First-principles data

crystal	space group	case	functional	result	expt.
α-WB	I41/amd	-	PBEsol	theoretical band gap 0.00 eV	band gap 0 eV (a metal, no gap)
orthorhombic MgGa2Se4(010) slab	Pnnm	-	r²SCAN+rVV10	ionization energy 6.36 eV	-
rhombohedral Pt3Au	R-3m	-	r2SCAN	volume 15.8 Å³/atom	-
triclinic Rb2MgZn2Si2H10(10-1) slab	P-1	-	r2SCAN	surface energy 0.20 J/m2	-
Hg4Ti6Ta4O25	P2	neutral O vacancy, O-rich	r²SCAN+U	formation energy 0.37 eV	-
hexagonal NaHfS2	P63/mmc	-	r2SCAN	net magnetic moment 0.00 μB/atom	-
monoclinic TlCa5Ge9O24	Cm	-	HSE06	volume 11.8 Å³/atom	-
orthorhombic MnSn5O12(010) slab	Pmmm	-	r²SCAN+rVV10	surface energy 1.57 J/m2	-